Cl-substituted rutile GeO2 (P42/mnm) ([Cl] = 2.2×10²¹ cm⁻³, 3.12% of O sites), periodic dopants in the neutral charge state, lattice vectors of the r2SCAN-relaxed undoped host, spin-orbit effects omitted / DFT (r2SCAN) (remark: the same calculation in HSE06 missed its lab check) / optical effective mass along c (undoped host with as many electrons in rigid bands): 0.492 m_e / optical effective mass perpendicular to c (undoped host with as many electrons in rigid bands): 0.597 m_e
oxidative addition reaction CoH(PF3)3 + CH4 → CoH2(CH3)(PF3)3 in the gas phase / r²SCAN-D4//ωB97X-D3(BJ) (remark: the same calculation in ωB97M-V missed its lab check on transition metals' reaction enthalpies; the path may end in a higher isomer of the product) / reaction enthalpy at 298 K: -3.1 kJ/mol
amorphous-phase In2O3, O atom (bonded to 3 In; 3.66 Å from the defect) at an O vacancy (charge 0; the missing O was bonded to 3 In; nearest metals In at 1.9 Å, In at 2.0 Å, In at 2.3 Å, In at 2.5 Å and In at 3.4 Å) / HSE06 on r²SCAN geometries (remark: such values missed their lab check; a learned potential made the glass; it may ionize in a larger cell; includes a lasting rearrangement of the glass) / quadrupole coupling C_Q of ¹⁷O: 2.83 MHz
gallium arsenide (GaAs), As self-interstitial, spin state with total moment 0 μB for defect charge +1 and 1 μB for defect charge 0, metastable form of the defect at charge 0 / DFT (r2SCAN) (remark: such values missed their lab check) / relaxation energy (charge +1, from the geometry of charge 0): 0.70 eV
β-Si3N4(0001) slab terminated by 6.0 OH and 6.0 NH per square nanometer of surface, C atom (bonded to 3 H and C; 1.8 Å above the adsorbate-free surface's top heavy atom; one of 2 alike) of intact adsorbed GaEt3, at a coverage of 0.67/nm² / HSE06 ΔSCF on r²SCAN+rVV10 geometries (remark: its lab check passed, but had no case like this; the surface is metastable, as it has a lower form) / core-level C 1s binding energy (from the vacuum level of the adsorbate-free surface, calibrated to one measured line): 289.54 eV
gaseous COI2, name: diiodooxocarbon / binary-encounter-Bethe (BEB) theory on G0W0 levels//ωB97X-D3(BJ) (remark: this method missed its lab check) / peak total electron-impact ionization cross section: 13.5 Å²
near-interfacial Cu_i defect in a SiO2/Si3N4 stack, 0.5 Å into the amorphous SiO2 from interface 2, bonded to 2 N + 2 O at charge +2, bonded to 1 N + 1 O + 2 Si at charge -1 / HISS (remark: one site in one model; shallow levels aren't counted; its depth differs with its charge) / stable charge with the Fermi level at the VBM of amorphous Si3N4: 1 e / stable charge with the Fermi level at the CBM of amorphous Si3N4: -1 e
ferroelectric orthorhombic hafnium oxide, Ti substitutional on Hf, q = -1, S = 1/2, approximately C1 symmetry / PBEsol on HSE06 geometries (remark: the electron may be partly the host's own) / net spin on all the Hf atoms: 0.05 electrons / net spin on all the O atoms: 0.10 electrons / net spin on all the Ti atoms: 0.85 electrons
clean Ir(111), O atom (in O3Ru; bonded to Ru, and to Ir of the surface; one of 2 alike) of the adsorbed product of the step RuO4 → RuO3* + O*, at a coverage of 0.98/nm² / r²SCAN ΔSCF on r²SCAN+rVV10 geometries (remark: not checked against measurements; the product may have lower forms) / core-level O 1s binding-energy shift (relative to O bonded to Ru in gaseous RuO4, after adding the adsorbate-free surface's work function): -4.09 eV / initial-state part of the O 1s shift (relative to O bonded to Ru in gaseous RuO4, after adding the adsorbate-free surface's work function): -0.70 eV / final-state (screening) part of the O 1s shift (relative to O bonded to Ru in gaseous RuO4, after adding the adsorbate-free surface's work function): -3.39 eV
undercoordinated C atom with three Si neighbours near the interface of 4H-SiC/SiO2 on the polar faces of the 4H-SiC, 0.8 Å into the 4H-SiC from interface 2, the C face, (000-1), of 4H-SiC against SiO2, total charge +1, reaction: among the atoms of C-H + H on an anion, a step that breaks O-H and forms C-H / HISS (remark: one path at one site in one model; a more direct path may be much lower; the reactants have a lower arrangement; the same calculation in HSE06 missed its lab check) / forward barrier: 1.65 eV
amorphous In-Ga oxide (In:Ga = 1:5), O atom (neighbours Ga at 1.75 Å (which has 4 O), Ga at 1.76 Å (4 O); 1.56 Å from the defect) at an O vacancy (charge +2; the missing O was bonded to 2 Ga; nearest metals Ga at 2.7 Å, Ga at 2.7 Å, Ga at 2.9 Å, Ga at 2.9 Å and Ga at 3.4 Å) / LAK with a full core hole on r²SCAN geometries (remark: such values missed their lab check; a learned potential made the glass; includes a lasting rearrangement of the glass) / shift of the onset of the O K-edge absorption (relative to the same atom without the defect): -1.43 eV / shift of the centroid of the O K-edge absorption (relative to the same atom without the defect): -0.34 eV
a free-standing (-111) film of 6 cation layers cut from monoclinic (P21/c) Hf0.5Zr0.5O2, Hf and Zr in alternate planes, bare, doped with 1 Ca for Hf and 1 O vacancy per 44 Å² cell, dopants in the middle layers / r²SCAN+rVV10 (remark: not checked against measurements; the k-mesh can miss a band edge) / ionisation energy (face with the higher vacuum level): 6.84 eV / ionisation energy (face with the lower vacuum level): 6.70 eV / electron affinity (face with the higher vacuum level): 3.42 eV / electron affinity (face with the lower vacuum level): 3.28 eV / theoretical band gap (counting any surface states): 3.43 eV
amorphous mixed oxide of indium, gallium and zinc in the atomic proportions 3:2:1, Ga atom (bonded to 4 O; 3.69 Å from the defect) at an O vacancy (charge +2; the missing O was bonded to 1 In and 2 Ga; nearest metals In at 1.9 Å, Ga at 2.2 Å, Ga at 2.7 Å, Ga at 3.4 Å and Ga at 3.5 Å) / DFT (r2SCAN) (remark: not checked against measurements; a learned potential made the glass; includes a lasting rearrangement of the glass; without the cell's charged background, about 0.2 eV higher per unit of positive charge; with the core hole its sign may differ) / initial-state Ga 1s binding-energy shift (relative to its element's mean in the defect-free film): -0.28 eV / initial-state Ga 1s binding-energy shift (relative to the same atom without the defect): -0.34 eV
aqueous conversion of [Pb(C2HO4)(H2O)2]⁺ (pyramidal, with the ion at the apex, singlet, ligand bound by 2 carboxyl O, protonated at carboxyl O) to [Pb(C2HO4)(H2O)5]⁺ (octahedral, singlet, ligand bound by 1 carboxyl O, protonated at carboxyl O), balanced by liquid water; ligand, in any protonation state: oxalate / ωB97M-V/SMD//B3LYP-D4 with 12 explicit outer waters and a learned potential's vibrations (remark: not checked against measurements; unsure by about 10 kJ/mol) / standard Gibbs energy change at 25 °C: 14.0 kJ/mol
individual Na atom on the (100) surface of Pd / transition-state theory on RPBE with PBEsol's prefactor (remark: the same calculation in r2SCAN+rVV10 missed its lab check on barriers; the slab's magnetism may be an artefact; only a scale, as the barrier is under 3 kT) / rate per path of hopping in the easiest direction (400 °C): 1.8e+11 s⁻¹
gas-phase ligand exchange NbCp(CO)4 + Al(CH3)3 → Nb(CH3)(CO)4 + Al(CH3)2Cp / transition-state theory with Eckart tunneling on ωB97M-V//ωB97X-D3(BJ) (remark: not checked against measurements; part of the path wasn't followed, so the barrier may be higher) / log10 of the reaction probability per collision (100 °C, high-pressure limit): -33.5 / log10 of the reaction probability per collision (200 °C, high-pressure limit): -26.3 / log10 of the reaction probability per collision (300 °C, high-pressure limit): -22.7 / log10 of the reaction probability per collision (400 °C, high-pressure limit): -20.3
indium arsenide (InAs), Gd substitutional on In, with 1 × 10²⁰ cm⁻³ of charge-neutral defects / PBEsol (partly with r²SCAN force constants) + T-matrix and Boltzmann transport (remark: the same calculation in r2SCAN missed its lab check; the host's gap nearly or wholly closes in this functional) / mean phonon-defect scattering rate (0.5 THz): 0.57 ns⁻¹ / mean phonon-defect scattering rate (1 THz): 59 ns⁻¹ / mean phonon-defect scattering rate (1.5 THz): 53 ns⁻¹ / mean phonon-defect scattering rate (2 THz): 32 ns⁻¹
Sb_6 cluster on the clean ZrN(100) surface, most stable configuration found, no reaction with the surface / r²SCAN+rVV10 (remark: this method missed its lab check; the program warned about an electronic state; the flat form isn't level) / energy to detach one atom as an isolated adatom: -0.26 eV
molybdenum monocarbide (MoC) (space group No. 187), Ni substitutional on Mo / DFT (r2SCAN) (remark: not checked against measurements) / solution energy (against bulk Ni and bulk Mo): 3.18 eV
MgZnSe2 (space group P-4m2), H on Se's site, an ordered alloy / hybrid DFT (HSE06) (remark: this method missed its lab check) / highest stable charge: 1 e / lowest stable charge: -1 e
a-In-Zn-O (cation ratio In:Zn = 1:1), O atom (bonded to 2 In and 1 Zn at 1.95 to 2.15 Å), pristine, quenched model 5 / DFT (r2SCAN) (remark: such values missed their lab check; a learned potential made the glass) / quadrupole coupling C_Q of ¹⁷O: 2.92 MHz / field-gradient asymmetry η: 0.10
ligand substitution reaction [Bi(NH2OH)(H2O)7]³⁺ + NH2OH → [Bi(NH2OH)2(H2O)6]³⁺ + H2O in water, ligand, in any protonation state: hydroxylamine / ωB97M-V/SMD//B3LYP-D4 with no outer waters (remark: this method missed its lab check; the method's mean absolute error on like measurements is 9.3 log units) / log10 of the binding constant at 25 °C: 2.8 / standard Gibbs energy of reaction at 25 °C: -16.2 kJ/mol
one Br atom on free-standing graphene with a divacancy whose 4 rim atoms are replaced by N / rev-vdW-DF2 on r²SCAN+rVV10 geometries (remark: r2SCAN+rVV10 missed the one such barrier measured; the atom probably desorbs more easily than it passes; partly strain, at r2SCAN+rVV10's lattice constant) / barrier to pass through the sheet from where it lands: 3.05 eV
reaction Mo(PhMe)2* → Mo(cyclo[C(CH2)CHCHCHCHCH])(PhMe)* + H* on Mo(110) precovered with 9.1 CO per nm², A = 1.75 nm² / optB88-vdW//rev-vdW-DF2 (remark: the same calculation in rev-vdW-DF2 missed its lab check on clean surfaces' barriers) / activation barrier from the adsorbed reactant: 0.36 eV / energy of the transition state less that on the clean surface, both relative to the gas: -0.12 eV
4H-silicon carbide, Mg substitutional on Si next to a Ga substitutional on Si, 4H polytype, charge -1, spin 1, on the hexagonal site of Si and the quasi-cubic site of Si, about C1 symmetry, nucleus: C with 3 Si at 1.85 to 1.87 Å and 1 Mg at 2.16 Å, 3.53 Å from the atom with the most spin / PBEsol on HSE06 geometries (remark: the ground state is unsure) / isotropic ¹³C hyperfine coupling a: 11.4 MHz / axial ¹³C hyperfine coupling b (A∥ = a + 2b): 15.9 MHz / net spin on the atom (in its Voronoi cell): 0.344 electrons
bond scission in adsorbed SiH3I yielding SiH3* + I* on the Ni/Si termination of NiSi(010) (Miller indices for b < a < c) / r²SCAN+rVV10//rev-vdW-DF2 (remark: not checked against measurements; a pose with a barely broken bond is lower) / reaction energy (each species adsorbed separately): -0.69 eV
vitreous Al2SiO5, reaction Al-O + H2 → Al-H + H-O of one molecule with one Al-O bond, one representative bond of length 1.87 Å between the attacked Al (bound to 5 O) and the departing O (bound to 4 Al, at 84°, 123° and 138° to the bond) / PBE0-D3(BJ) on r²SCAN+rVV10 geometries (remark: the same calculation in r2SCAN+rVV10 missed its lab check on reaction energies; a learned potential made the glass; other bonds change too; the search is unsure in glasses with a metal) / reaction energy (from the free gas and the empty glass, negative if favourable): 2.12 eV
CH3/Ru(10-15) precovered with dmpd at a density of 1.2 nm⁻², 1.69 nm² cell, dmpd: 2,4-dimethylpentadienyl / rev-vdW-DF2 (remark: this method missed its lab check on clean surfaces) / adsorption energy (negative if bound): -2.48 eV
hydroxylated α-Al2O3(1-102), with 4.1 terminal OH and 4.1 bridging OH per nm², etch step *Al + *OH + HF(g) + H2O(g) → *Al-F + H2O(g) + H2O(g) (HF turning OH into H2O, with H2O as the proton's relay), 1.22 nm² cell / HSE06-D3(BJ)//r²SCAN+rVV10 (remark: not checked against measurements; a higher saddle may lie on the way; the barrier may be largely the molecule's release from another site; the saddle covers only a later part of the step; the saddle covers only part of the step) / reverse barrier (from the adsorbed products): 2.40 eV
gaseous Au(C2H4), name: (ethylene)gold / G0W0@ωB97X-D3(BJ)//ωB97X-D3(BJ) (remark: not checked against measurements) / binding energy of occupied level 7 (counted from the highest, with levels of like energy grouped): 12.3 eV / binding energy of occupied level 8 (counted from the highest, with levels of like energy grouped): 12.8 eV / binding energy of occupied level 9 (counted from the highest, with levels of like energy grouped): 14.0 eV / binding energy of occupied level 10 (counted from the highest, with levels of like energy grouped): 15.7 eV / binding energy of occupied level 11 (counted from the highest, with levels of like energy grouped): 17.2 eV / binding energy of occupied level 12 (counted from the highest, with levels of like energy grouped): 20.4 eV
baddeleyite (zirconia), Ni substitutional on Zr, μ_tot(q = -2) = 2 μB, μ_tot(q = -3) = 1 μB / HISS / mass-weighted displacement ΔQ between the charge states (-2/-3): 7.45 amu^½ Å / largest displacement of an atom between the charge states (-2/-3): 0.90 Å
gallium nitride (GaN), interstitial Mg, charge state +2 / PBEsol (partly with r²SCAN force constants) + T-matrix (remark: not checked against measurements; the defect's scattering is probably a little low; a charged defect's resonance can depend on the cell's size) / lowest resonant phonon-scattering frequency (sharp or broad, from the scattering phase shifts): 3.8 THz